compound & space group & case & theory & remark & work function [eV] \\
\hline
Cu$_{5}$Mg(100) & C2/m, No. 12 & slab thickness = 3.9 Å & WC & - & 4.3 \\
Ir2Pt & P-3m1 & (0001) surface, 13.4 Å film & HISS & - & 5.6 \\
SnWS$_{2}$Se$_{2}$ & - & point defect $\mathrm{Te_{Se}}$ (2-fold site) in a sheet, 25% Te substitution & r2SCAN & doubtful & 5.8 \\
CdBa(110) & Pm-3m, No. 221 & slab thickness = 14.7 Å & PBEsol & - & 2.6 \\
AgMgBa(100) & I4/mmm, No. 139 & slab thickness = 7.1 Å & r2SCAN & - & 2.7 \\
Au$_{6}$RuHf$_{2}$(001) & C2/m, No. 12 & slab thickness = 6.2 Å & PBEsol & - & 4.7 \\
Ni$_{2}$PtCo$_{2}$ & - & (10-11)-cut slab, ~9 Å thick, indexed on the ordered crystal's axes & r2SCAN & - & 4.7 \\
In$_{3}$MgSr(100) & I-4m2, No. 119 & slab thickness = 9.3 Å & HISS & - & 3.7 \\
CuCo$_{4}$Se$_{8}$(001) & F-43m, No. 216 & slab thickness = 4.9 Å & HSE06 & - & 5.3 \\
NbGe & P213 & (001) surface, 7.6 Å film & r2SCAN & - & 4.1 \\
Yb3AuIn3Ge2 & P-62m & (10-10) surface, 18.9 Å film & HSE06 & - & 3.3 \\
AgPSe(100) & Pnma, No. 62 & slab thickness = 12.3 Å & r²SCAN+SOC & - & 4.6 \\
SnPt$_{2}$SrAs(100) & P2$_{1}$/m, No. 11 & slab thickness = 9.1 Å & rMS-RPBEl & - & 3.8 \\
In$_{3}$PdRh$_{2}$Y$_{3}$(10-10) & P-62m, No. 189 & slab thickness = 19.4 Å & SCAN+rVV10 & - & 3.4 \\
OsKOCl$_{4}$ & - & point defect $\mathrm{Cs_{K}}$ in a sheet, 1-in-4 replacement & r2SCAN & - & 6.8 \\
ordered Sb$_{2}$Se$_{1.5}$Te$_{1.5}$(001) & Immm, No. 71 & slab thickness = 10.8 Å & LDA & - & 4.6 \\
In$_{2}$Ag$_{6}$Au$_{3}$(100) & C2/m, No. 12 & slab thickness = 8.7 Å & r2SCAN & - & 4.2 \\
SnAg(110) & I4/m, No. 87 & slab thickness = 22.5 Å & PBEsol & - & 4.2 \\
Pd8Sn & I4/mmm & (110) surface, 5.9 Å film & PBEsol & - & 5.1 \\
InPd$_{8}$ & - & (110)-cut slab, slab thickness ca. 12 Å, Miller indices {100} in the underlying cubic lattice, Pt substitution at the outermost Pd positions & optB88-vdW & - & 6.0 \\
In$_{3}$RhIr$_{2}$Mg$_{3}$(10-10) & P-62m, No. 189 & slab thickness = 19.9 Å & PBEsol & - & 4.2 \\
PtRu(10-11) & R-3m, No. 166 & slab thickness = 7.0 Å & r²SCAN+SOC & - & 5.3 \\
GaAg$_{2}$CaS$_{4}$(100) & I-42m, No. 121 & slab thickness = 6.8 Å & PBEsol & - & 6.3 \\
ScPd4Au3 & I4/mmm & (100) surface, 10.2 Å film & r2SCAN & - & 4.7 \\
Sc4Pt2AuAg & R-3m & (11-20) surface, 11.7 Å film & PBEsol & - & 3.7 \\
Cu$_{2}$NiRh(11-20) & R-3m, No. 166 & slab thickness = 7.7 Å & r2SCAN & - & 4.4 \\
ZrRuIn & - & (010) film, about 12 Å thick ({001} on the underlying tetragonal axes) & PBEsol & - & 4.0 \\
Ag$_{2}$Ta$_{3}$ & - & (110)-cut slab, ~7 Å thick & HSE06 & - & 4.6 \\
Ni$_{5}$Fe(010) & Cmmm, No. 65 & slab thickness = 10.4 Å & HSEsol & doubtful: the run may have ended in a false, metastable or unconverged electronic or spin state & 4.5 \\
Cu$_{2}$Au$_{4}$Sr$_{3}$(110) & C2/m, No. 12 & slab thickness = 8.3 Å & PBEsol & - & 3.1 \\
AlZn$_{8}$Pt$_{6}$(0001) & R-3, No. 148 & slab thickness = 10.3 Å & r2SCAN & - & 4.3 \\
AlW$_{4}$Se$_{8}$(001) & F-43m, No. 216 & slab thickness = 10.1 Å & HSE03 & - & 4.7 \\